compound & functional & remark & E$_{th}$ (thermochemical, 0 K) [eV] \\
\hline
process e⁻ + TeH(SH) → TeH⁻ + SH (DEA, gas phase) & B2GP-PLYP-D3(BJ)//ωB97X-D3(BJ) & not checked against measurements & 0.12 \\